Task: estimate the rSCAN result for MgLaSn (space group P4/nmm) (remark: doubtful: it includes the strain energy of another functional's geometry).
Answer: formation energy -0.67 eV per atom

Task: estimate the PET-OMat-S+D3(BJ) (machine-learned potential) result for GaPSiTe (space group #156).
Answer: lowest optical phonon at the zone centre (negative if imaginary) 68.23 cm⁻¹